DFT results

## non-crystalline In-Zn oxide of metal composition In:Zn = 1:1, O atom (bonded to 4 In; 3.80 Å from the defect) at interstitial H (charge +1; as a hydroxyl; nearest metals Zn at 2.5 Å, In at 2.6 Å, In at 2.6 Å, In at 2.7 Å and In at 3.1 Å)
LAK on r2SCAN geometries results
remark: such values missed their lab check; a learned potential made the glass; includes a lasting rearrangement of the glass
¹⁷O quadrupolar coupling constant C_Q: 2.28 MHz